{"compound": "HgCdSSe (11-20) surface", "space_group": "P3m1", "system": "4.2 Å thick layer", "method": "DFT-LDA", "ionization potential [eV]": 5.86}
{"compound": "In3GdYb2", "space_group": "P-3m1", "method": "HSE06 hybrid DFT", "remark": "doubtful: it includes the strain energy of another functional's geometry", "enthalpy of formation [eV atom⁻¹]": -0.47}
{"compound": "Cu3Au", "space_group": "Pmmm", "system": "Pd replacing Au (PdAu), 1 of 8 replaced", "method": "r2SCAN meta-GGA", "cell parameter a [Å]": 2.707, "lattice constant b [Å]": 3.553, "c-axis lattice parameter [Å]": 5.396, "average nearest-neighbor distance at the 12-coordinate dopant site [Å]": 2.661, "per-atom volume change ΔV/V_0 [%]": -0.705}
{"compound": "half-Heusler BiPdDy", "system": "Pb replacing Bi (PbBi), 1 of 8 replaced", "method": "MACE-MPA-0 (machine-learned potential)", "substitution energy [eV]": 0.66}
{"compound": "NiRhNb", "space_group": "Amm2", "system": "Ti replacing Nb (TiNb) (next to 2 Nb, 4 Ni and 6 Rh), Ti doping level: 8.33%", "method": "optPBE-vdW", "DOS near E_F (about ±0.4 eV) [states/eV per atom]": 0.744}
{"compound": "Ga9Sr5", "space_group": "C2/m", "system": "neutral Sr vacancy (VSr) (18-fold site), 42-atom supercell", "method": "DFT (PBEsol)", "DOS near E_F (about ±0.4 eV) [states/eV per atom]": 0.404}
{"compound": "Pd2IrMg6 (0001) surface", "space_group": "P-3m1", "system": "8.5 Å thick layer", "method": "r2SCAN+SOC", "remark": "doubtful", "DOS near E_F (about ±0.2 eV) [states/eV per atom]": 0.385}
{"compound": "Sn2MgO5", "space_group": "Cmc2_1", "system": "neutral Sn vacancy (VSn) (site 2 of 2), 32-atom supercell", "method": "HSE06 hybrid DFT", "calculated maximum gap around the Fermi energy [eV]": 2.713, "calculated occupied-unoccupied gap [eV]": 2.713, "total spin moment per cell [Bohr magnetons]": 2, "maximum atom-resolved spin moment [Bohr magnetons]": 0.554}
{"compound": "Ga2InPAs2", "space_group": "P3m1", "system": "neutral In vacancy (VIn) (site 1 of 2), 36 atoms per supercell, pure elements as reference", "method": "r2SCAN meta-GGA", "formation enthalpy [eV]": 2.58}
{"compound": "Ga2SSe2", "space_group": "Imm2", "system": "As substituting for Se, 1 in 18", "method": "r2SCAN+D3(BJ)+SOC", "remark": "doubtful: it includes the strain energy of another functional's geometry", "substitution energy [eV]": 1.84}
{"compound": "CrNa2KO4 (100) surface", "space_group": "I-42m", "system": "5.7 Å thick layer", "method": "HISS", "remark": "doubtful: it includes the strain energy of another functional's geometry", "E_surf [J m⁻²]": 0.42}
{"compound": "Au6Ca2Sb (10-10) surface", "space_group": "P-3m1", "system": "11.0 Å thick layer", "method": "r2SCAN+rVV10", "DOS near E_F (about ±0.2 eV) [states/eV per atom]": 0.330}
{"compound": "Co2CaSb2 (101) surface", "space_group": "I4/mmm", "system": "11.8 Å thick layer", "method": "MACE-MPA-0 (machine-learned potential)", "E_surf [J m⁻²]": 0.81}
{"compound": "Ti2Nb3N5", "space_group": "C2/m", "system": "(001) surface, 9.7 Å film", "method": "r2SCAN meta-GGA", "vacuum work function [eV]": 3.14}
{"compound": "Zn3Ca5", "space_group": "Fmmm", "system": "Ag replacing Zn (AgZn) (site 2 of 3), 1 of 12 replaced", "method": "r2SCAN meta-GGA", "substitution energy [eV]": -0.16}
{"compound": "Y3Ir2Pd", "space_group": "Cmmm", "method": "r2SCAN meta-GGA", "cell parameter a [Å]": 4.907, "lattice constant b [Å]": 14.71, "c-axis lattice parameter [Å]": 3.384}
{"compound": "Mg5Se4Te (100) surface", "space_group": "I-4m2", "system": "6.4 Å thick layer", "method": "HSE12s", "ionization potential [eV]": 5.93}
{"compound": "TaCs2Br6", "space_group": "Fm-3m", "system": "neutral Cs vacancy (VCs), 36-atom supercell", "method": "r2SCAN meta-GGA", "average displacement of first-nearest-neighbor atoms away from the defect site [Å]": 0.014, "largest host-atom relaxation distance [Å]": 0.039}
{"compound": "Ga6Al2TeS5Se2", "space_group": "Cm", "method": "PET-OMAD-S+D3(BJ) (machine-learned potential)", "volume [Å^3/atom]": 22.1}
{"compound": "GaAlSr6O2", "space_group": "Fm-3m", "method": "HSE06 hybrid DFT", "remark": "doubtful: the cell and its end members may not have kept one structure", "formation energy referenced to the Pm-3m phases of Sr3GaO and Sr3AlO [meV atom⁻¹]": 0.221}
{"compound": "CuHg2GaS4", "space_group": "I-4", "system": "In substituting for Hg (site 1 of 2), 1 in 8", "method": "HSE06 hybrid DFT", "remark": "doubtful: it includes the strain energy of another functional's geometry", "substitution energy [eV]": 0.10}
{"compound": "Y3Se2", "space_group": "P-3m1", "system": "Te replacing Se (TeSe), 1 of 14 replaced", "method": "r2SCAN meta-GGA", "DOS near E_F (about ±0.4 eV) [states/eV per atom]": 0.672}
{"compound": "TlSe-type GaInSe2 (100) surface", "space_group": "I4/mcm", "system": "4.1 Å thick layer", "method": "TM", "ionization potential [eV]": 5.40}
{"compound": "γ2-Al8Mn5", "system": "Mg replacing Mn (MgMn) (next to 6 Al and 6 Mn), 1 of 10 replaced", "method": "r2SCAN meta-GGA", "remark": "doubtful", "total spin moment per cell [Bohr magnetons]": 26.17}